Simulation summary

HISS gives an O vacancy near the interface of amorphous Al2O3 on bixbyite In2O3(001) (2.4 Å into the bixbyite In2O3 from interface 1) (remark: one site in one model; a metastable level in HSE06; the same calculation in HSE06 missed its lab check) a transition level above valence band of bixbyite In2O3 (+2/+1) of 3.53 eV and a transition level above valence band of bixbyite In2O3 (+1/0) of 3.36 eV.